Computed values

r²SCAN-D4//ωB97X-D3(BJ) predicts that the gas-phase dissociative ionization e⁻ + AlMe2(OMe) → AlMe2⁺ + OCH3 + 2 e⁻ (remark: not checked against measurements) has a thermochemical threshold at 0 K of 10.98 eV.